Simulation summary

crystal; system; method; remark; Arrhenius activation energy of the reaction from the adsorbed state (250 °C) [eV]; log10 of the rate constant of the reaction from the adsorbed state in s⁻¹ (250 °C); log10 of the reverse rate constant in s⁻¹ (250 °C); log10 of the reaction probability per collision (250 °C)
amorphous SiO₂ surface with an OH density of 4.1 nm⁻²; reaction O-H* + SiMe3(NHSiMe3) → O-SiMe3* + SiMe3(NH2) (SiMe3(NHSiMe3) = hexamethyldisilazane), 1.45 nm² cell, gas at 10 Pa; transition-state theory on ωB97M-V//r2SCAN+rVV10; "r2SCAN+rVV10 missed its lab check on sticking probabilities; one patch of a glass that a learned potential made; the reference surface relaxed to a lower form; the slab has a lower form"; 0.56; 6.0; 2.8; -3.2
amorphous TiO₂ surface with an OH density of 4.1 nm⁻²; "reaction Ru(tmm)(CO)3 → Ru(tmm)(CO)2* + CO (Ru(tmm)(CO)3 = tricarbonyl(trimethylenemethane)ruthenium) at a full inhibitor layer of acetic acid (bound by AcOH + OH* → C2H3O2* + H2O; 4.1 per nm²), 1.46 nm² cell, gas at 10 Pa"; transition-state theory on optB88-vdW//r2SCAN+rVV10; "not checked against measurements; an unconfirmed saddle; one patch of a glass that a learned potential made; with estimated vibrations"; 1.84; -5.0; 8.7; -14.2